First-principles data

crystal; case; method; remark; activation energy of the single wall step that crosses the defect, taken in the easier direction [eV]; activation energy of the single wall step that crosses the defect, taken in the harder direction [eV]; Ea for domain-wall motion past the defect (overall, easy direction) [eV]; largest overall uphill energy for the domain wall to get past the defect, harder of the two directions [eV]; activation energy for motion of an equal area of pristine domain wall [eV]
a vacancy of O at the 180° domain wall on (010) in polar orthorhombic (Pca21) HfO2; with the tetragonal pattern reversed and the polar layers in register, which is locally Pbca, at -2% biaxial strain across the polar axis, charge 0, defect at (0.25, 0.75, 0.25) of the non-polar parent's cell, 3-fold O site, one defect per 52 Å² of wall, wall moving with oxygen crossing the cation plane; r2SCAN on r2SCAN+rVV10 geometries; not checked against measurements; 0.642; 0.718; 0.826; 0.844; 0.758